Simulation summary

MgCd2ZnS4 (space group P3m1), (11-20) surface, 6.0 Å film / DFT (PBEsol) / average distance from each atom to its closest neighbor: 2.376 Å / extent of the slab's atomic coordinates along the surface normal: 4.439 Å / shortest interatomic contact: 2.242 Å